Calculated properties

Q: What does PBE0-D3(BJ)//ωB97X-D3(BJ) give for electron-attachment-induced N2 loss from gas-phase AuCl(N2) giving AuCl⁻ (remark: not checked against measurements)?
A: The 0 K thermochemical limit for the reaction is -0.82 eV.

Q: What does PBE0-D3(BJ)//ωB97X-D3(BJ) give for the gas-phase dissociative ionization e⁻ + CoF2Cl → CoFCl⁺ + F + 2 e⁻ (remark: not checked against measurements)?
A: The 0 K thermochemical limit for the reaction is 13.58 eV.

Q: What does B2GP-PLYP-D3(BJ)//ωB97X-D3(BJ) give for the gas-phase ion-pair formation e⁻ + ZrCp(NH2) → ZrCp⁺ + NH2⁻ + e⁻ (remark: not checked against measurements)?
A: The 0 K thermochemical limit for the reaction is 9.21 eV.

Task: estimate the ωB97M-V//ωB97X-D3(BJ) result for the gas-phase dissociative electron attachment e⁻ + CHFI → CFI⁻ + H (remark: not checked against measurements).
Answer: 0 K thermochemical limit for the reaction 1.74 eV